CaCu4As3 in P4/mmm; DFT-r2SCAN; reflectance dip wavelength: 720 nm; reflectance at the dip: 35 %
C14H24Cl12MnN8Nb6 in Fm-3m; r2SCAN+rVV10; me*: 23.00 m0
Pd2Ag2Ga7 in C2/m; DFT-r2SCAN; ΔHf: -0.17 eV per atom
Li2PdI6 in P-31m; r2SCAN shifted to the HSE06 gap with spin–orbit coupling; no(589 nm): 2.64; RI at 589 nm (along c): 2.76
Ni5Pt6Ga in Cmmm; DFT-r2SCAN; mean Bader atomic volume of nickel: 10.0 Å3; mean Bader atomic volume of platinum: 16.7 Å3; mean Bader atomic volume of gallium: 10.1 Å3
PbScPuO6 in P-31c; r2SCAN+U; average QTAIM charge of Pb: 1.56 e; average QTAIM charge of Sc: 2.09 e; average QTAIM charge of Pu: 2.74 e; average QTAIM charge of O: -1.06 e
MnSc2O4 in Fd-3m; r2SCAN+U; average spin moment per Mn atom including induced moments: 5 μ_B
BaAg2SnS4 in I222; DFT-r2SCAN; theoretical minimum direct energy gap: 1.30 eV; theoretical band gap including spin-orbit coupling: 0.81 eV; vs measured: band gap = 1.88 eV (orthorhombic, single crystal)